DFT results

| compound | system | functional | remark | Fermi-contact hyperfine coupling a for silicon-29 [MHz] | silicon-29 dipolar hyperfine coupling constant (A∥ − A_iso)/2 [MHz] |
|---|---|---|---|---|---|
| 4H-carborundum | Ta_Si, 4H polytype, charge -1, spin 1, on the quasi-cubic site of Si, about C3v symmetry, nucleus: Si with 4 C at 1.88 to 1.90 Å, 4.54 Å from the atom with the most spin, mean of 3 alike | DD-PBE0 on HSE06 geometries | the isotropic part lacks core polarization | -3.66 | -0.10 |